Simulation summary

1. Ir3Pd3Ta2Mg4 [P4/mmm]: r2SCAN+rVV10 formation energy -0.5 eV/atom
2. Ta5ZrC4 [P3m1]: MS1 formation energy -0.3 eV/atom
3. Al3NiGd3Ge2 [P-62m]: MACE-MPA-0 (machine-learned potential) formation energy -0.7 eV/atom
4. In8Pt6Si [R-3]: DFT (PBEsol) formation energy -0.5 eV/atom
5. ZnRhSr2 [Amm2]: DFT (PBEsol) formation energy -0.3 eV/atom
6. ZnSnO3 [Amm2]: SOGGA formation energy -1.3 eV/atom
7. Ga3In2As2Sb3 [R3m]: DFT (LDA) (remark: doubtful: it includes the strain energy of another functional's geometry) formation energy -0.1 eV/atom
8. MgLa3N [Pmmm]: hybrid DFT (HSE06) formation energy -0.6 eV/atom
9. GaRuF6 [R-3]: r2SCAN+D3(BJ) formation energy -2.3 eV/atom
10. NbCo6Cu5 [Cmmm]: DFT (r2SCAN) (remark: doubtful: it relaxed to a cell whose proportions differ from the given one's by over 8%) formation energy 0.1 eV/atom
11. MnHg2PN4 [Fmm2]: DFT (LDA) (remark: doubtful: it includes the strain energy of another functional's geometry) formation energy 0.1 eV/atom
12. RbSbF4 [C2]: DFT (PBEsol) formation energy -2.5 eV/atom
13. ZrLi2Cs2Se4 [C222]: optB88-vdW formation energy -1.5 eV/atom
14. AlW3N4 [Fmm2]: SevenNet-l3i5 (machine-learned potential) formation energy -0.2 eV/atom
15. Pt4Co2Fe3Mn [Pmm2]: SCAN+rVV10 (remark: doubtful: it includes the strain energy of another functional's geometry) formation energy -0.3 eV/atom
16. PbLa2ZnO6 [R-3]: DFT (PBEsol) formation energy -2.3 eV/atom